Simulation summary

Mg2VO4 (space group No. 8), compare: mixture
functional: PBEsol
V_PBEsol: 10.45 Å³ per atom
PBEsol formation energy: -2.516 eV per atom
maximum local magnetic moment (PBEsol): 0.81 μB

MnFe2PtB2 (space group No. 109), (110) slab
functional: r2SCAN
surface energy: 1.84 J/m2

CuIrO2 (space group No. 2)
functional: r2SCAN
net magnetization: 0.00 μB/atom

ZnBe2N2 (space group R-3m)
functional: HSE06
calculated E_gap: 1.72 eV

BaZnPtTe3 (space group No. 62)
functional: r2SCAN
D_calc: 6.89 g/cm³
energy above the convex hull of competing phases: 108 meV/atom
cohesive energy: 3.61 eV per atom

AgTiNbO5 (space group No. 12)
functional: r2SCAN
D_calc: 5.01 g/cm³
energy above the convex hull of competing phases: 13 meV/atom
cohesive energy: 6.07 eV per atom

CeOsIr (space group Imma)
functional: r2SCAN
D_calc: 15.86 g/cm³
energy above the convex hull of competing phases: 47 meV/atom
cohesive energy: 6.93 eV per atom
DOS at EF: 1.27 per eV per atom

MgCd2FeSn2O8 (space group C2)
functional: PBEsol+DMFT at 600 K
magnetic-ion share of the DMFT DOS at the gap edge where that share is smaller (0 if gapless or if a wide band sets the gap): 4 %

Ni2CoS6 (space group No. 61), temperature: 300
functional: r2SCAN
four-phonon contribution to the total scattering rate of heat-carrying phonons at 300 K (BTE, r2SCAN): 6.0 %
thermal-conductivity-weighted median phonon mean free path at 300 K from r2SCAN BTE calculations: 33.5 nm

Pt4Ge (space group I41/amd)
functional: r2SCAN
net magnetization: 0.00 μB/atom

Ac4Mn3PdO12 (space group No. 148)
functional: r²SCAN+U
volume per atom: 12.8 Å³ per atom

Mg3Mn2H16 (space group No. 81)
functional: r2SCAN
D_calc: 2.14 g/cm³
energy above the convex hull of competing phases: 70 meV/atom
cohesive energy: 2.42 eV per atom

FeMoO3 (space group P-1)
functional: r²SCAN+U
remark: the magnetic order is undecided
E(lowest non-FM order) − E(FM): -72 meV per magnetic atom

SrMnN2 (space group No. 122)
functional: r2SCAN
net magnetization: 0.75 μB/atom

La3As4 (space group Cm)
functional: r²SCAN+rVV10
D_calc: 5.91 g/cm³
energy above the convex hull of competing phases: 156 meV/atom
cohesive energy: 4.99 eV per atom
DOS at EF: 0.03 per eV per atom

MnCuPo2 (space group No. 129)
functional: r2SCAN
formation enthalpy: -0.11 eV per atom